Computed values

We ran DFT-PBEsol on the (100) facet of Ti2NbGe2 (P4/mbm) (6.8 Å film) and found that its theoretical band gap is 0.00 eV.
We ran HSE12 on the (10-10) surface of Nb5Mo4 (P-3m1) (7.8 Å film) and found that its work function Φ is 3.75 eV.
When the (110) surface of Mo4Rh5Zn (P4/mmm) (3.9 Å film) is calculated with WC, the density of electronic states g(E) within roughly 0.2 eV on either side of the Fermi level is 1.007 states/eV per atom.
We ran SevenNet-0 (machine-learned potential) on a neutral Ge-on-Sn antisite defect in ordered HfSn0.5Ge0.5O4 (Pmmm) (48-atom cell, from the pure elements) and found that its formation energy E_f is 0.03 eV.
When MnGe (P6/mmm) is calculated with MACE-MPA-0 (machine-learned potential), the V/N is 15.0 Å³ per atom.
We ran DFT (LDA) on Fe substituting for Cu in Mg6Pd2Cu (P-3m1) (1 in 4) and found that its density of electronic states g(E) within roughly 0.4 eV on either side of the Fermi level is 0.426 states/eV per atom, its spin polarisation of the electronic states near the Fermi level is -20.25 %, its total magnetic moment per cell is 2.284 μB and its largest local magnetic moment (spin contribution) is 2.418 μB.
When Y3Ge2Si2 (C2/m) is calculated with DFT-r2SCAN, the formation energy from the elements is -0.83 eV per atom.
We ran DFT-PBEsol on a neutral Si-on-In antisite in Cr6InSi (Pm-3) (32-atom cell, from the pure elements) and found that its formation energy E_f is -2.89 eV.
When As substituting for Se (site 3 of 4) in NbWS2Se2 (P3m1) (1 in 16) is calculated with DFT-HSE06 (remark: doubtful: the cells may differ in a second way, such as a distortion that only some of them made, so their differences needn't come from the stated change), the density of electronic states g(E) within roughly 0.4 eV on either side of the Fermi level is 0.295 states/eV per atom.
When SrAl4O7 (C2/c) is calculated with r2SCAN+D3(BJ)-ATM, the formation energy from the elements is -3.34 eV per atom.
When a neutral Sr-on-Ba antisite defect in ordered Ba0.5Sr0.5 (P63/mmc) (36-atom cell, Ba-rich) is calculated with DFT (LDA) (remark: doubtful: it includes the strain energy of another functional's geometry), the formation energy E_f is -0.46 eV.
We ran DFT-r2SCAN on Y substituting for Sc in a sheet of ScI3 (1 in 8) and found that its EA is 4.05 eV.